DFT results

## IrSbS (Pca21, orthorhombic), (100) surface plane, 12.1-Å-thick slab
HISS results
VBM depth below vacuum: 5.56 eV

## Mn2Fe2PdPt5Ni6 (Fmm2, orthorhombic)
PET-OMat-S (machine-learned potential) results
atomic volume: 13.2 A^3/atom

## ordered In0.25Al0.75P0.5As0.5 (Cm, monoclinic)
PET-MAD-S 1.6 (machine-learned potential) results
G_H: 38.54 GPa
isotropic Young's modulus in the Voigt–Reuss–Hill (VRH) scheme: 97.48 GPa
Poisson's ratio (Hill): 0.265
empirical-model Hv: 5.820 GPa
polycrystalline longitudinal sound velocity: 5.713 km s⁻¹
aggregate shear-wave velocity V_S: 3.232 km s⁻¹

## Ti2Rh (I4/mmm, tetragonal), (110) surface plane, 8.6-Å-thick slab
vdW-DF-cx results
remark: doubtful: it includes the strain energy of another functional's geometry
γ_surf: 2.60 J m-2

## YPt2Cu (P4/mmm, tetragonal), neutral Y_{Cu}, 32-atom supercell, referenced to the pure elements
DFT (PBEsol) results
formation enthalpy: 0.38 eV

## Y7Pt3 (P63mc), neutral C interstitial, 40-atom cell, Pt-rich
DFT (PBEsol) results
formation enthalpy: -0.28 eV

## ZrP2O6F2, neutral F vacancy in a sheet, 33-atom cell, from the pure elements
r²SCAN+D3(BJ)-ATM results
formation enthalpy: 5.42 eV

## ordered Mg0.2Cd0.8Se0.4Te0.6 (Cm, monoclinic), neutral Te_{Cd} (site 4 of 4), 30-atom supercell, referenced to the pure elements
DFT-LDA results
remark: doubtful: it includes the strain energy of another functional's geometry
formation enthalpy: 2.18 eV

## ordered Cs0.5K0.5MgSb0.75As0.25 (I4mm, tetragonal)
DFT (PBEsol) results
remark: doubtful
static dielectric constant ε_0: 13.1

## Yb3Co (Pnma, orthorhombic), (100) surface plane, 14.3-Å-thick slab
r2SCAN meta-GGA results
remark: doubtful
γ_surf: 1.06 J m-2

## Ga2AlNAs2 (P3m1, trigonal)
HSEsol results
density of states N(E) averaged over approximately E_F ± 0.4 eV: 0.054 states/eV per atom

## 1T-vanadium(IV) sulfide (P-3m1, trigonal), Al_{V}, on 1 of 9 sublattice sites
rVV10 results
density of states N(E) averaged over approximately E_F ± 0.4 eV: 0.602 states/eV per atom
spin polarisation near the Fermi level: 25.99 %
net spin magnetisation per cell: 5.422 μ_B
maximum atom-resolved spin moment: 0.696 μ_B

## cubic BaMoO3, Sc_{Ba}, 25% Sc substitution
DFT (PBEsol) results
remark: doubtful: the cell's symmetry or starting geometry may have kept it from a lower structure
density of states N(E) averaged over approximately E_F ± 0.4 eV: 0.570 states/eV per atom

## Ga3Al3P4As2 (P-4m2, tetragonal), In_{Ga} (next to 4 As), on 1 of 12 sublattice sites
DFT (PBEsol) results
energy of substitution: 0.47 eV

## Ba2SnTe3 (C2/c, monoclinic), (001) surface plane, 18.1-Å-thick slab
TM results
remark: doubtful: it includes the strain energy of another functional's geometry
γ_surf: 0.36 J m-2

## Ca2WO5 (C2, monoclinic), (001) surface plane, 5.4-Å-thick slab
BEEF-vdW results
theoretical electronic band gap: 3.33 eV